DFT results

RPBE predicts that Zn diffusing along a symmetric Σ5 (210)[001] tilt boundary in BCC molybdenum (remark: the same calculation in r2SCAN missed its lab check) has an Em of the substitutional Zn–Mo vacancy pair along [001] of 2.29 eV.